| compound | space group | system | method | remark | result | experiment |
|---|---|---|---|---|---|---|
| zinc-blende gallium antimonide | - | (110) face, 17.1 Å slab | PET-OMat-S+D3(BJ) (machine-learned potential) | - | surface formation energy 0.67 J/m^2 | - |
| hexagonal Cs2TiPCl | P-6m2, hexagonal | - | SevenNet-0 (machine-learned potential) | - | Voigt–Reuss–Hill shear modulus 6.78 GPa; aggregate Young's modulus Y (VRH) 18.33 GPa; elastic stiffness coefficient c11 32.00 GPa; elastic stiffness coefficient c12 24.94 GPa; elastic stiffness coefficient c13 5.78 GPa; elastic stiffness coefficient c33 49.42 GPa | - |
| trigonal Zn2SeTe | P3m1, trigonal | (11-20) face, 8.2 Å slab | HSE06@PBE | - | computed minimum direct band gap 2.891 eV | bulk ZnSe0.5Te0.5 (alloy, F-43m): band gap 2.3 eV |
| orthorhombic SnGe5 | Imm2, orthorhombic | (010) face, H-capped slab of thickness 18.5 Å | PBE+D3(BJ) | - | electron affinity χ 4.00 eV | - |
| monoclinic Sn2SSe | P21/m, monoclinic | two-dimensional crystal, 2-layer stack | LAK | - | E_vac − E_VBM 4.34 eV | - |
| zinc selenide | - | (11-20)-oriented slab, ~8 Å thick | PBE+D3(BJ) | - | E_vac − E_VBM 5.89 eV | - |
| triclinic gallium oxide | P-1, triclinic | neutral vacant O site (Va_O) (site 3 of 3), 30-atom supercell, Ga-rich conditions | PBE | - | formation energy E_f 1.14 eV | - |
| tetragonal gallium nitride | I-4m2, tetragonal | Ge at the N position (Ge_N), (001)-oriented, in-plane biaxial strain of -2.4%, 1 of 16 sites doped | PBE+D3 | doubtful: the moment doesn't fit the electron count, so bands are partly filled on this k-mesh | net μ_spin per cell 0.821 Bohr magnetons; maximum local spin moment 0.348 Bohr magnetons | - |